Computed values

bare amorphous Al2O3 surface, reaction Al* + CH3OH(g) → Al(OCH3)* + H* (on O) at a top Al atom (originally bonded to 3 O), 1.11 nm² cell
functional: RPBE//r2SCAN+rVV10
remark: not checked against measurements; one patch of a glass that a learned potential made
reaction energy of ligand uptake: -1.43 eV

fluorinated bixbyite Y2O3(111) with 3.1 F/nm², reaction Y* + F* + HCl(g) → YCl* + HF(g) at a top Y atom (originally bonded to 3 O and 3 F), 1.94 nm² cell
functional: RPBE//r2SCAN+rVV10
remark: not checked against measurements
reaction energy of ligand uptake: 0.18 eV

α-phase AlF3(11-20), reaction Al* + F* + Sn(acac)2(g) → Al(acac)* + SnF(acac)(g) at a top Al atom (originally bonded to 5 F), 1.39 nm² cell
functional: rev-vdW-DF2//r2SCAN+rVV10
remark: not checked against measurements
reaction energy of ligand uptake: -1.57 eV

F-terminated β-Ga2O3(010) (11.6 F/nm²), reaction GaBr* + F* + SiBr4(g) → GaBr2* + SiFBr3(g) at a top Ga atom (originally bonded to 3 F and 2 O), 1.37 nm² cell
functional: HSE06-D3(BJ)//r2SCAN+rVV10
remark: not checked against measurements; a state may be metastable; the surface is metastable, as it has a lower form
reaction energy of ligand uptake: -0.62 eV

fluorine-terminated m-HfO2(-111) with a F surface density of 18.3 nm⁻², reaction Hf(acac)2* + F* + Sn(acac)2(g) → Hf(acac)3* + SnF(acac)(g) at a top Hf atom (originally bonded to already come out onto the surface, 6.3 Å from its site, and has 6 F), in a rebuilt form of the surface, 1.31 nm² cell
functional: r2SCAN+rVV10
remark: not checked against measurements; crowded by its periodic images; the surface has many rebuilt forms, and lower ones may exist; the surface is metastable, as it has a lower form
reaction energy of ligand uptake: -0.29 eV

amorphous-phase HfF4, reaction Hf* + F* + CH4(g) → Hf(CH3)* + HF(g) at a top Hf atom (originally bonded to 6 F), 1.39 nm² cell
functional: rev-vdW-DF2//r2SCAN+rVV10
remark: not checked against measurements; one site of one small amorphous model
reaction energy of ligand uptake: 2.30 eV

adatom-bearing Ir(111), reaction IrCl2(CO)2* + CO(g) → IrCl2(CO)3* at the added Ir atom (originally bonded to 3 Ir), 1.59 nm² cell
functional: rev-vdW-DF2//r2SCAN+rVV10
remark: not checked against measurements; a state may be metastable
reaction energy of ligand uptake: -1.21 eV

β-ZrF4 (-111) surface, reaction Zr* + F* + SiBr4(g) → ZrBr* + SiFBr3(g) at a top Zr atom (originally bonded to 6 F), 1.80 nm² cell
functional: rev-vdW-DF2//r2SCAN+rVV10
remark: not checked against measurements
reaction energy of ligand uptake: -0.18 eV

β-phase Si3N4(0001) with surface densities of 6.0 nm⁻² for fluorine and 6.0 nm⁻² for NH, reaction Si* + F* + HCl(g) → SiCl* + HF(g) at a top Si atom (originally bonded to 3 N and 1 F), 1.50 nm² cell
functional: r2SCAN+rVV10
remark: not checked against measurements
reaction energy of ligand uptake: 0.66 eV

HfF4(100) with an extra HfF4 formula unit, reaction Hf(NH3)* + NH3(g) → Hf(NH3)2* at the added Hf atom (originally bonded to 6 F), 1.52 nm² cell
functional: ωB97M-V//r2SCAN+rVV10
remark: not checked against measurements
reaction energy of ligand uptake: -1.63 eV

am-HfO2 with 6.7 F per nm² of surface, reaction Hf(CH3)2* + F* + Al(CH3)3(g) → Hf(CH3)3* + AlF(CH3)2(g) at a top Hf atom (originally bonded to 5 F and 1 O), 1.19 nm² cell
functional: RPBE//r2SCAN+rVV10
remark: not checked against measurements; a state may be metastable; one patch of a glass that a learned potential made; the surface is metastable, as it has a lower form
reaction energy of ligand uptake: 0.88 eV

MgCl2(10-14), reaction Mg(PMe3)* + PMe3(g) → Mg(PMe3)2* at a top Mg atom (originally bonded to 5 Cl), 1.56 nm² cell
functional: RPBE//r2SCAN+rVV10
remark: not checked against measurements; a state may be metastable
reaction energy of ligand uptake: 0.69 eV

CaF2(111), reaction Ca* + F* + Al(CH3)3(g) → Ca(CH3)* + AlF(CH3)2(g) at a top Ca atom (originally bonded to 7 F), 1.52 nm² cell
functional: r2SCAN+rVV10
remark: not checked against measurements
reaction energy of ligand uptake: 1.04 eV

ZnF2(110), reaction Zn* + F* + HCl(g) → ZnCl* + HF(g) at a top Zn atom (originally bonded to 5 F), 1.65 nm² cell
functional: RPBE//r2SCAN+rVV10
remark: not checked against measurements
reaction energy of ligand uptake: -0.08 eV

adatom-bearing Rh(111), reaction Rh* + HCOOH(g) → Rh(HCOO)* + 0.5 H2(g) at the added Rh atom (originally bonded to 3 Rh), 1.55 nm² cell
functional: RPBE//r2SCAN+rVV10
remark: not checked against measurements; its electronic state is in doubt; r2SCAN+rVV10's magnetism here may be an artefact
reaction energy of ligand uptake: -0.55 eV

clean rutile TiO2(110) surface, reaction Ti* + Htfac(g) → Ti(tfac)* + H* (on O) (tfac = trifluoroacetylacetonate) at a top Ti atom (originally bonded to 5 O), 1.15 nm² cell
functional: ωB97M-V//r2SCAN+rVV10
remark: not checked against measurements; sensitive to the slab's thickness
reaction energy of ligand uptake: -2.32 eV

clean (10-10) facet of wurtzite-structure ZnO, reaction Zn* + Htfac(g) → Zn(tfac)* + H* (on O) (tfac = trifluoroacetylacetonate) at a top Zn atom (originally bonded to 3 O), 1.34 nm² cell
functional: r2SCAN+rVV10
remark: not checked against measurements
reaction energy of ligand uptake: -2.49 eV

YF3(010), reaction Y* + F* + CH3OH(g) → Y(OCH3)* + HF(g) at a top Y atom (originally bonded to 8 F), 1.66 nm² cell
functional: ωB97M-V//r2SCAN+rVV10
remark: not checked against measurements
reaction energy of ligand uptake: 0.50 eV

fluorinated rutile SnO2(110) (9.3 F/nm²), reaction Sn(CH3)* + F* + CH4(g) → Sn(CH3)2* + HF(g) at a top Sn atom (originally bonded to 5 O and 1 F), 1.29 nm² cell
functional: ωB97M-V//r2SCAN+rVV10
remark: not checked against measurements; a state may be metastable; sensitive to the slab's thickness
reaction energy of ligand uptake: 3.44 eV

LaF3(0001), reaction La* + N2H4(g) → La(N2H4)* at a top La atom (originally bonded to 9 F), 1.33 nm² cell
functional: ωB97M-V//r2SCAN+rVV10
remark: not checked against measurements
reaction energy of ligand uptake: -1.07 eV

LaCl3(10-10), reaction La* + PMe3(g) → La(PMe3)* at a top La atom (originally bonded to 8 Cl), 1.96 nm² cell
functional: rev-vdW-DF2//r2SCAN+rVV10
remark: not checked against measurements
reaction energy of ligand uptake: -1.19 eV

SnF4(001), reaction SnCl3* + F* + SiCl4(g) → SnCl4* + SiFCl3(g) at a top Sn atom (originally bonded to 6 F), 1.65 nm² cell
functional: rev-vdW-DF2//r2SCAN+rVV10
remark: not checked against measurements; a state may be metastable
reaction energy of ligand uptake: -0.32 eV

CuCl2(001), reaction Cu(CH3CN)* + CH3CN(g) → Cu(CH3CN)2* at a top Cu atom (originally bonded to 4 Cl), 1.67 nm² cell
functional: RPBE//r2SCAN+rVV10
remark: not checked against measurements; a lower magnetic state may exist; a state may be metastable; another spin state is close in energy; includes a change of distant moments; its electronic state is in doubt
reaction energy of ligand uptake: 0.18 eV

SrF2(111), reaction Sr(acac)* + F* + Sn(acac)2(g) → Sr(acac)2* + SnF(acac)(g) at a top Sr atom (originally bonded to 7 F), 1.29 nm² cell
functional: HSE06-D3(BJ)//r2SCAN+rVV10
remark: not checked against measurements; crowded by its periodic images
reaction energy of ligand uptake: -0.04 eV